Computed values

Formula & Symmetry & Case & Theory & Isotropic ¹³C hyperfine coupling a [MHz] & Axial ¹³C hyperfine coupling b (A∥ = a + 2b) [MHz] & Net spin on the atom (in its Voronoi cell) [electrons] \\
\hline
4H-SiC & P6$_{3}$mc, No. 186 & nearest-neighbor $\mathrm{P_{Si}}$–$\mathrm{V_{C}}$ pair, 4H polytype, charge 0, spin 1/2, on the quasi-cubic site of C and the quasi-cubic site of Si, about Cs symmetry, nucleus: C with 4 Si at 1.87 to 1.89 Å, 1.89 Å from the atom with the most spin & PBEsol on HSE06 geometries & 16.8 & 3.61 & 0.041 \\